Simulation summary

We ran r2SCAN on Sr5In intermetallic (space group Cmmm) and found that its magnetic moment is 0.0 μB per atom.

When Mg5Ni6In (space group Cmmm) is calculated with r2SCAN, the magnetic moment is 0.1 μB per atom.

When rubidium silver chromium selenide (Rb2AgCrSe4) (space group Fddd) is calculated with r2SCAN+rVV10, the magnetic moment is 0.1 μB per atom.

We ran r2SCAN on Fr4Rb3F8 (space group C2/m) and found that its magnetic moment is 0.1 μB per atom.

When potassium magnesium titanium bromide (KMgTiBr6) (space group Cc) is calculated with r2SCAN+U+rVV10, the magnetic moment is 0.1 μB per atom.

When LiGdOSe (space group P4/nmm) is calculated with r2SCAN, the magnetic moment is 0.0 μB per atom.

When magnesium titanium oxide (MgTi14O25) (space group C2/c) is calculated with r2SCAN+U, the magnetic moment is 0.0 μB per atom.

When lithium copper fluoride (LiCu2F5) (space group Cmcm) is calculated with r2SCAN, the magnetic moment is 0.0 μB per atom.

When NbW2Se4S2 (space group R3m) is calculated with r2SCAN+rVV10, the magnetic moment is 0.0 μB per atom.

We ran r2SCAN on AlSnIrO6 (space group P-31c) and found that its magnetic moment is 0.0 μB per atom.

We ran r2SCAN+U on sodium nickel oxide (Na6NiO4) (space group Cc) and found that its magnetic moment is 0.2 μB per atom.

When NaNpSeS (space group R3m) is calculated with r2SCAN+rVV10, the magnetic moment is 0.0 μB per atom.